We ran PET-OMat-S (machine-learned potential) on Ga7AlN4P4 (P3m1, No. 156) and found that its shear modulus (Hill average) is 56.18 GPa, its Young's modulus (Hill average) is 141.5 GPa, its elastic constant C11 is 166.8 GPa, its elastic constant C12 is 52.77 GPa, its elastic constant C13 is 56.56 GPa and its elastic constant C33 is 227.1 GPa.

When Hg2Zn3S2Se3 (Imm2, No. 44) is calculated with Stillinger-Weber (force field), the shear modulus (Hill average) is 22.20 GPa, the Young's modulus (Hill average) is 59.87 GPa, the Poisson's ratio (Hill average) is 0.348, the longitudinal speed of sound in a polycrystal is 3.881 km/s, the transverse speed of sound in a polycrystal is 1.872 km/s and the elastic Debye temperature is 218.6 K.

When IFCl2 (P-1, No. 2) is calculated with PET-MAD-S 1.6+D3(BJ) (machine-learned potential), the shear modulus (Hill average) is 6.36 GPa, the Young's modulus (Hill average) is 16.07 GPa and the Poisson's ratio (Hill average) is 0.264.

We ran PET-OMat-S (machine-learned potential) on Ag2CdSnSe4 (Aem2, No. 39) and found that its shear modulus (Hill average) is 11.78 GPa, its Young's modulus (Hill average) is 32.20 GPa, its highest zone-centre vibration of the computed cell is 217.2 cm⁻¹, its energy relative to the I-42m order is 57.71 meV/atom, its Poisson's ratio (Hill average) is 0.367 and its longitudinal speed of sound in a polycrystal is 3.221 km/s.

We ran PET-OMAD-S (machine-learned potential) on Al5P2AsSb2 (Imm2, No. 44) and found that its shear modulus (Hill average) is 31.90 GPa, its Young's modulus (Hill average) is 82.26 GPa, its Poisson's ratio (Hill average) is 0.289, its Vickers hardness (empirical estimate) is 4.817 GPa, its longitudinal speed of sound in a polycrystal is 5.506 km/s and its transverse speed of sound in a polycrystal is 2.999 km/s.

We ran DFT (LDA) on TaP (I41md, No. 109) and found that its shear modulus (Hill average) is 125.7 GPa, its Young's modulus (Hill average) is 318.5 GPa, its elastic constant C11 is 383.6 GPa, its elastic constant C12 is 191.3 GPa, its elastic constant C13 is 152.9 GPa and its elastic constant C33 is 312.1 GPa.

When VPt5 (P4/mmm) is calculated with PET-OMat-S (machine-learned potential), the shear modulus (Hill average) is 73.70 GPa, the Young's modulus (Hill average) is 199.8 GPa, the elastic constant C11 is 391.4 GPa, the elastic constant C12 is 124.4 GPa, the elastic constant C13 is 181.8 GPa and the elastic constant C33 is 316.0 GPa.

When Fe3As (Pm-3n) is calculated with MACE-MPA-0 (machine-learned potential), the shear modulus (Hill average) is 56.27 GPa, the Young's modulus (Hill average) is 153.8 GPa, the energy relative to the Pm-3m structure is -24.36 meV/atom, the Poisson's ratio (Hill average) is 0.367, the longitudinal speed of sound in a polycrystal is 5.684 km/s and the transverse speed of sound in a polycrystal is 2.606 km/s.

We ran PET-OMat-S (machine-learned potential) on Be4FePb (F-43m, No. 216) and found that its shear modulus (Hill average) is 67.91 GPa, its Young's modulus (Hill average) is 174.6 GPa, its elastic constant C11 is 251.2 GPa, its elastic constant C12 is 78.31 GPa, its elastic constant C44 is 57.73 GPa and its Poisson's ratio (Hill average) is 0.286.

We ran SevenNet-l3i5 (machine-learned potential) on Na2AlBO4 (I-4) and found that its shear modulus (Hill average) is 55.65 GPa, its Young's modulus (Hill average) is 140.9 GPa, its elastic constant C11 is 210.8 GPa, its elastic constant C12 is 40.24 GPa, its elastic constant C13 is 79.17 GPa and its elastic constant C33 is 110.1 GPa.

We ran CHGNet 0.3.0 (machine-learned potential) on LaTaSbO6 (P312, No. 149) (at the lattice parameters of LaRuSbO6) and found that its shear modulus (Hill average) is 25.52 GPa, its Young's modulus (Hill average) is 71.72 GPa, its elastic constant C11 is 191.3 GPa, its elastic constant C12 is 135.0 GPa, its elastic constant C13 is 107.9 GPa and its elastic constant C33 is 121.4 GPa.

When PbPr2Sc2O7 (I4/mmm, No. 139) is calculated with MACE-MPA-0 (machine-learned potential), the shear modulus (Hill average) is 43.28 GPa, the Young's modulus (Hill average) is 118.1 GPa, the elastic constant C11 is 244.6 GPa, the elastic constant C12 is 70.33 GPa, the elastic constant C13 is 108.0 GPa and the elastic constant C33 is 252.1 GPa.